Co1 H5 Mg2 (I4/mmm); r2SCAN meta-GGA; net magnetic moment 0.00 μB/atom